Simulation summary

UAg2Tl2Se4(010) (C2/m), 8.3 Å thin film by DFT (PBEsol) -> electron affinity (EA) 4.15 eV
SnSiGe2(10-10) (P-3m1), d_slab = 7.1 Å, hydrogen termination by HSE06 hybrid DFT -> electron affinity (EA) 3.56 eV
ZrTiO4(001) (P21), 5.1 Å thin film by r2SCAN meta-GGA -> electron affinity (EA) 1.72 eV
laurionite-type BaHOCl(010), 4.8 Å thin film by vdW-DF-cx -> electron affinity (EA) 0.77 eV
WTiO4(001) (P21), 15.2 Å thin film by r2SCAN-L -> electron affinity (EA) 5.80 eV
wurtzite LiBr(10-10) (P63mc), 10.7 Å thin film by PBEsol+D3 -> electron affinity (EA) 2.08 eV
BaPb4Se5(010) (Immm), 9.3 Å thin film by DFT (PBEsol) -> electron affinity (EA) 3.39 eV
ScSbO4 (P21/c), (001) surface, 5.3 Å film by DFT (PBEsol) -> electron affinity (EA) 4.80 eV
Hg5SeTe4(100) (I-4), 20.3 Å thin film by DFT (PBEsol) -> electron affinity (EA) 4.73 eV
SiGe(010) (Pnnm), d_slab = 11.8 Å, hydrogen termination by HSE06 hybrid DFT -> electron affinity (EA) 3.15 eV
MgCN2, (11-20)-oriented film, about 8 Å thick, with cadmium in place of the outermost magnesium by r2SCAN meta-GGA -> electron affinity (EA) 2.22 eV
CuGeAsS (R3m), (11-20) surface, 9.6 Å film by HSE12s -> electron affinity (EA) 4.70 eV
GeSiO4 (Cmmm), (010) surface, 9.2 Å film by r2SCAN meta-GGA -> electron affinity (EA) 5.04 eV
GaAl3N2P2(11-20) (P3m1), 8.7 Å thin film by HISS -> electron affinity (EA) 3.48 eV
TiCl2 (Fmm2), sheet, 2 layers by rev-vdW-DF2 -> electron affinity (EA) 3.60 eV
Ba2PI(11-20) (R-3m), 7.0 Å thin film by HSE06 hybrid DFT -> electron affinity (EA) 1.96 eV
In5AsSb4(010) (Cm), 6.8 Å thin film by HISS+SOC -> electron affinity (EA) 4.29 eV
Li2CaBr4(110) (C2/m), 8.1 Å thin film by r2SCAN meta-GGA -> electron affinity (EA) 2.14 eV
CaZnP(110) (C2/m), 7.4 Å thin film by DFT (PBEsol) -> electron affinity (EA) 3.76 eV
tetragonal BiOBr (P4/nmm), sheet, 1 layer by r2SCAN+rVV10 -> electron affinity (EA) 4.72 eV
CuC4N2H4Cl2 (C2/m), atomically thin sheet, 3 monolayers by r2SCAN+D3(BJ) -> electron affinity (EA) 4.77 eV
Cd2Hg2STe3 (R3m), (11-20) surface, 6.7 Å film by DFT (PBEsol) -> electron affinity (EA) 4.23 eV
Ca3SnSe4(110) (P4/mmm), 5.9 Å thin film by r2SCAN meta-GGA -> electron affinity (EA) 2.35 eV
MgAg2SiSSe3 (Cm), (010) surface, 16.2 Å film by PBEsol+D3(BJ) -> electron affinity (EA) 4.44 eV
CsHIF7(100) (P-1), 10.2 Å thin film by r2SCAN meta-GGA -> electron affinity (EA) 2.68 eV
LiZnCl3 (Cmc21), atomically thin sheet, 3 monolayers by r2SCAN+D3(BJ) -> electron affinity (EA) 2.97 eV
M-YTaO4(110), 9.5 Å thin film by HSE06 hybrid DFT -> electron affinity (EA) 1.04 eV
Ba3MoO6(010) (C2/m), 12.1 Å thin film by r2SCAN+D3(BJ) (remark: doubtful: the cells may differ in a second way, such as a distortion that only some of them made, so their differences needn't come from the stated change) -> electron affinity (EA) 2.01 eV
RbBaBr3(100) (Pmmn), 12.2 Å thin film by vdW-DF3-opt2 -> electron affinity (EA) 1.98 eV
Mg2NiO3 (P-3m1), (11-20) surface, 6.0 Å film by r2SCAN meta-GGA -> electron affinity (EA) 3.37 eV
CsTlCu2Cl4(100) (I222), 11.1 Å thin film by HSE06 hybrid DFT -> electron affinity (EA) 2.45 eV
YAlCO(11-20) (R-3m), 5.2 Å thin film by r2SCAN+D3(BJ)-ATM -> electron affinity (EA) 2.78 eV